DFT results

According to r2SCAN, LaYCu2 (Amm2, no. 38) (keeping the LaYPd2 lattice) has an electronic density of states near the Fermi level (within about 0.2 eV) of 0.807 states/eV per atom, an average Fermi velocity of 2.943 10⁵ m/s, a direction-averaged Drude plasma frequency of 3.253 eV and a mean ρ_0 × λ over crystal directions of 17.80 10⁻¹⁶ Ω m². At the LAK level, Mn5Al (P4/mmm, no. 123) (remark: doubtful: the run may have ended in a false, metastable or unconverged electronic or spin state) shows an electronic density of states near the Fermi level (within about 0.2 eV) of 0.604 states/eV per atom, a DOS spin polarization near E_F of -42.27 % and a maximum site-projected spin moment of 3.610 Bohr magnetons. At the LDA level, WIr3 (Pm-3m, no. 221) shows an electronic density of states near the Fermi level (within about 0.2 eV) of 0.676 states/eV per atom and an average Fermi velocity of 4.795 10⁵ m/s. At the r2SCAN level, LuY3Ag2 (P4/mmm, no. 123) shows an electronic density of states near the Fermi level (within about 0.2 eV) of 0.939 states/eV per atom, a direction-averaged Drude plasma frequency of 3.576 eV, an ab-plane unscreened plasma frequency of 4.150 eV, a bare c-axis plasma frequency ω_p,c of 1.979 eV, a mean ρ_0 × λ over crystal directions of 15.12 10⁻¹⁶ Ω m² and an in-plane ρ_0 × λ (⊥ c) of 11.41 10⁻¹⁶ Ω m². According to LDA, Te (Pm-3m) has an electronic density of states near the Fermi level (within about 0.2 eV) of 0.548 states/eV per atom, an average Fermi velocity of 16.10 10⁵ m/s, a direction-averaged Drude plasma frequency of 11.05 eV and a mean ρ_0 × λ over crystal directions of 6.490 10⁻¹⁶ Ω m². At the r2SCAN level, TiTa2C2 (Immm, no. 71) shows an electronic density of states near the Fermi level (within about 0.2 eV) of 0.441 states/eV per atom. At the PBEsol level, LaPd4Zn (Cmmm) (-4.5% biaxial strain in the (100) plane) shows an electronic density of states near the Fermi level (within about 0.2 eV) of 0.366 states/eV per atom, an elastic strain energy of 52.95 meV atom⁻¹ and a mean in-plane normal stress in the tension-positive convention of -10.88 GPa. At the r2SCAN+SOC level, BaLu2Ag3 (P4/mmm) shows an electronic density of states near the Fermi level (within about 0.2 eV) of 0.579 states/eV per atom. According to r2SCAN, InGa3N3As (Cm, no. 8) has an electronic density of states near the Fermi level (within about 0.2 eV) of 0.050 states/eV per atom. At the r2SCAN+rVV10 level, Ta2PdAuAl2 (C2/m) shows an electronic density of states near the Fermi level (within about 0.2 eV) of 0.540 states/eV per atom. At the PBEsol level, MoPt2-type WPt2 shows an electronic density of states near the Fermi level (within about 0.2 eV) of 0.555 states/eV per atom and an average Fermi velocity of 5.624 10⁵ m/s. According to r2SCAN, Mg3YZn4 (P4/mmm, no. 123) has an electronic density of states near the Fermi level (within about 0.2 eV) of 0.399 states/eV per atom. At the HSE06 level, CoSnSi (P21/m) shows an electronic density of states near the Fermi level (within about 0.2 eV) of 0.244 states/eV per atom. At the AM05 level, ScRhAu2 (P4/mmm, no. 123) (+3% strain applied along the [110] axis) shows an electronic density of states near the Fermi level (within about 0.2 eV) of 0.131 states/eV per atom, an elastic strain energy of 6.132 meV atom⁻¹ and an axial stress under uniaxial loading (tensile positive) of 3.901 GPa. According to LDA, PdAg (Pmmn, no. 59) (keeping the AuAg lattice) has an electronic density of states near the Fermi level (within about 0.2 eV) of 0.633 states/eV per atom and an average Fermi velocity of 3.618 10⁵ m/s. According to r2SCAN+SOC, SrAuIn2Ge (I4mm, no. 107) (-0.5% strain applied along the [110] axis) has an electronic density of states near the Fermi level (within about 0.2 eV) of 0.234 states/eV per atom, an elastic strain energy of 0.171 meV atom⁻¹ and an axial stress under uniaxial loading (tensile positive) of -0.412 GPa.